Simulation summary

We ran r²SCAN with independent particles and HSE06's gap on Zn2GeSe2S2 (Fmm2) and found that its IPA optical dielectric constant is 6.00, its V_d is 12.0, its difference in optical absorption threshold between polarizations is 0.05 eV, its photovoltaic efficiency limit for an absorber thickness of 500 nm is 3.5 % and its abs. coeff. (589 nm) is 0.00 per μm. When Ba3SiO (Pm-3m) is calculated with r2SCAN, the volumetric mass density is 4.90 g/cm^3, the signed distance to the hull of all other phases (positive above) is 37 meV atom⁻¹, the cohesive energy is 4.09 eV atom⁻¹ and the DOS at E_F is 0.02 per eV per atom.